Simulation summary

Ag3TlMg4 (No. 229) by DFT-LDA => formation energy per atom -0.2 eV/atom
ordered AlSb0.25As0.75 (No. 215) by DFT (PBEsol) => formation energy per atom -0.3 eV/atom
Al2AgTi (No. 123) by r2SCAN meta-GGA => formation energy per atom -0.3 eV/atom
InSc2N3 (No. 139) by SevenNet-l3i5+D3(BJ) (machine-learned potential) => formation energy per atom -1.3 eV/atom
chalcopyrite GaP0.5As0.5 by DFT (PBEsol) => formation energy per atom -0.4 eV/atom
NbWC (P4/nmm) by r2SCAN meta-GGA => formation energy per atom -0.4 eV/atom
NbHfN (No. 129) by DFT-LDA => formation energy per atom -1.5 eV/atom
AgCu3I4 (No. 215) by vdW-DF => formation energy per atom -0.4 eV/atom
ordered GaSe0.5S0.5 (No. 160) by rev-vdW-DF2 => formation energy per atom -0.6 eV/atom
TaTiGe2 (No. 123) by DFT (PBEsol) => formation energy per atom -0.3 eV/atom
GaBP2 (No. 156) by DFT-LDA => formation energy per atom -0.1 eV/atom
ordered Ba0.375Sr0.625 (No. 139) by DFT (PBEsol) => formation energy per atom 0.0 eV/atom